Simulation summary

* VN (vanadium nitride), thin film exposing the (11-20) face, ~8 Å thick: GGA-PBEsol (remark: doubtful) unit-cell parameter a 2.621 Å, lattice parameter b 4.695 Å, mean nearest-neighbour distance 1.982 Å, vertical distance between the top and bottom atoms 6.622 Å
* W3GeSi5 in Cm: GGA-PBE unit-cell parameter a 8.573 Å, lattice parameter b 3.248 Å, c-axis length 9.754 Å
* ordered PtGe0.5Si0.5 in Pmn21: GGA-PBEsol unit-cell parameter a 3.626 Å, lattice parameter b 5.708 Å, c-axis length 6.003 Å, crystal density 13.12 g cm⁻³, mean nearest-neighbour distance 2.458 Å, mean nearest-neighbour (NN) distance of platinum for a coordination number of 10 2.703 Å
* RuCuAl2 in P4/mmm, Si_{Al} center, substituted fraction x = 1/16: r2SCAN meta-GGA unit-cell parameter a 4.149 Å, c-axis length 3.014 Å, mean dopant-site bond length (CN = 8) 2.519 Å, lattice volume change on a per-atom basis -0.429 %
* Cu (copper), Zn_{Cu} center, substituted fraction x = 1/27: GGA-PBE unit-cell parameter a 3.640 Å, mean dopant-site bond length (CN = 12) 2.585 Å, lattice volume change on a per-atom basis 0.577 %
* TiSiC2 in P3m1, N_{C} center (site 6 of 6), substituted fraction x = 1/18: GGA-PBEsol unit-cell parameter a 3.172 Å, c-axis length 15.86 Å, mean dopant-site bond length (CN = 4) 1.948 Å, lattice volume change on a per-atom basis -0.501 %
* ordered MgSn0.5Si0.5N2 in I-4, O_{N} center, substituted fraction x = 1/16: DFT-LDA unit-cell parameter a 4.660 Å, c-axis length 8.862 Å, ⟨d_NN⟩ at the dopant site 1.707 Å, lattice volume change on a per-atom basis 0.772 %
* GaAl5N6 in P3m1, C substituting for N (site 5 of 6), 1 in 24: GGA-PBEsol unit-cell parameter a 3.109 Å, c-axis length 15.31 Å, mean dopant-site bond length (CN = 4) 1.948 Å, lattice volume change on a per-atom basis 0.514 %